Task: estimate the hybrid DFT (HSE06) result for ordered AlAs$_{0.5}$Sb$_{0.5}$ [#156].
Answer: theoretical minimum direct band gap 1.160 eV

Task: estimate the hybrid DFT (HSE06) result for ordered Mg$_{0.25}$Cd$_{0.25}$Zn$_{0.5}$Se [#8].
Answer: theoretical minimum direct band gap 2.244 eV and m$_{h}$* (harmonic average over directions) 0.372 m0

Q: What does HSE12 give for the (100) surface of ordered Na$_{0.8}$Li$_{0.2}$I [#71] (4.4 Å thin film)?
A: The theoretical minimum direct band gap is 4.822 eV.

Task: estimate the DFT (PBEsol) result for a TlCO2H(001) slab [Pnna] (11.7 Å thin film).
Answer: theoretical minimum direct band gap 2.920 eV

Task: estimate the DFT (PBEsol) result for BaO6Br2 [C2/c].
Answer: theoretical minimum direct band gap 4.235 eV

Q: What does optPBE-vdW give for a two-dimensional structure of MgBrAt [#12] (1-layer slab)?
A: The theoretical minimum direct band gap is 2.981 eV.

Q: What does HISS+SOC give for Ga$_{2}$InSb$_{3}$ [#36]?
A: The theoretical minimum direct band gap is 0.497 eV.

Task: estimate the hybrid DFT (HSE06) result for the (010) surface of RbFr$_{4}$Br$_{5}$ [#71] (10.9 Å thin film).
Answer: theoretical minimum direct band gap 4.968 eV